{"compound": "2H delafossite YCuO₂", "system": "-1.6% uniaxial strain along [0001]", "method": "PET-OMat-S (machine-learned potential)", "energy relative to the unstrained cell [meV/atom]": 2.671, "uniaxial stress, positive in tension [GPa]": -3.373}
{"compound": "ditantalum pentoxide (Ta₂O₅)", "space_group": "C2/m", "system": "-1% biaxial strain in the (100) plane", "method": "r²SCAN", "energy relative to the unstrained cell [meV/atom]": 1.641, "mean in-plane stress, positive in tension [GPa]": -1.513}
{"compound": "PbSnSe₂", "space_group": "P4/mmm", "system": "+0.8% biaxial strain in the (001) plane", "method": "r2SCAN+SOC", "energy relative to the unstrained cell [meV/atom]": 1.495, "mean in-plane stress, positive in tension [GPa]": 1.079}
{"compound": "In₄N₂PAs", "space_group": "I4̄", "system": "+3% biaxial strain in the (001) plane, other dimensions held", "method": "r²SCAN", "energy relative to the unstrained cell [meV/atom]": 21.85, "mean in-plane stress, positive in tension [GPa]": 5.313}
{"compound": "YScN₂", "space_group": "Pmmn", "system": "+1.5% biaxial strain in the (001) plane, other dimensions held", "method": "N12", "energy relative to the unstrained cell [meV/atom]": 7.581, "mean in-plane stress, positive in tension [GPa]": 6.492}
{"compound": "Sr₂MnO₃", "space_group": "Immm", "system": "-0.5% uniaxial strain along [010]", "method": "rigid-ion Morse (force field)", "remark": "doubtful: it relaxed to a cell whose proportions differ from the given one's by over 8%", "energy relative to the unstrained cell [meV/atom]": 0.179, "uniaxial stress, positive in tension [GPa]": -0.751}
{"compound": "CdHg4Se3Te2", "space_group": "Imm2", "system": "-0.8% biaxial strain in the (001) plane", "method": "GGA-PBEsol", "energy relative to the unstrained cell [meV/atom]": 0.501, "mean in-plane stress, positive in tension [GPa]": -0.327}
{"compound": "Cd₂ZnTe₃", "space_group": "P3m1", "system": "-0.5% biaxial strain in the (0001) plane", "method": "Stillinger-Weber (force field)", "energy relative to the unstrained cell [meV/atom]": 0.475, "mean in-plane stress, positive in tension [GPa]": -0.463}